Simulation summary

[r2SCAN meta-GGA] Cs2CaRuH6 (P-3m1): mean Bader charge on cesium atoms = 0.79 e, mean Bader charge on calcium atoms = 1.47 e, mean Bader charge on ruthenium atoms = 0.17 e, mean Bader charge on hydrogen atoms = -0.53 e
[r2SCAN+rVV10] Ba3GeAs4 (Pnma): mean Bader charge on barium atoms = 1.31 e, mean Bader charge on germanium atoms = 0.35 e, mean Bader charge on arsenic atoms = -1.07 e
[r2SCAN+rVV10] K2ScPaTe4 (P2/m, monoclinic): mean Bader charge on potassium atoms = 0.78 e, mean Bader charge on scandium atoms = 1.67 e, mean Bader charge on protactinium atoms = 1.78 e, mean Bader charge on tellurium atoms = -1.25 e
[r2SCAN meta-GGA] Ca2Mn2C3 (C2/m): mean Bader charge on calcium atoms = 1.39 e, mean Bader charge on manganese atoms = 0.85 e, mean Bader charge on carbon atoms = -1.49 e
[r2SCAN meta-GGA] MgCrSe2 (P4/mmm, tetragonal): mean Bader charge on magnesium atoms = 1.69 e, mean Bader charge on chromium atoms = 1.11 e, mean Bader charge on selenium atoms = -1.40 e
[r2SCAN meta-GGA] Mg3In2Ga2 (P-1, triclinic): mean Bader charge on magnesium atoms = 1.40 e, mean Bader charge on indium atoms = -1.14 e, mean Bader charge on gallium atoms = -0.96 e
[r2SCAN meta-GGA] La2BC2 (C2/m, monoclinic): mean Bader charge on lanthanum atoms = 1.57 e, mean Bader charge on boron atoms = 1.50 e, mean Bader charge on carbon atoms = -2.32 e
[r2SCAN meta-GGA] Ta5VMo4 (P4/mmm): mean Bader charge on tantalum atoms = 0.42 e, mean Bader charge on vanadium atoms = 0.27 e, mean Bader charge on molybdenum atoms = -0.60 e
[r2SCAN meta-GGA] ScBe3As3 (R-3, rhombohedral): mean Bader charge on scandium atoms = 1.69 e, mean Bader charge on beryllium atoms = 1.58 e, mean Bader charge on arsenic atoms = -2.14 e
[r2SCAN meta-GGA] LaYAu (Amm2): mean Bader charge on lanthanum atoms = 1.16 e, mean Bader charge on yttrium atoms = 1.31 e, mean Bader charge on gold atoms = -2.47 e
[r2SCAN meta-GGA] Y2CuGe3 (Pmm2, orthorhombic): mean Bader charge on yttrium atoms = 1.66 e, mean Bader charge on copper atoms = -0.62 e, mean Bader charge on germanium atoms = -0.90 e
[r2SCAN meta-GGA] Ti2Mn4Zn3C3 (C2/c, monoclinic): mean Bader charge on titanium atoms = 1.58 e, mean Bader charge on manganese atoms = 0.75 e, mean Bader charge on zinc atoms = -0.44 e, mean Bader charge on carbon atoms = -1.62 e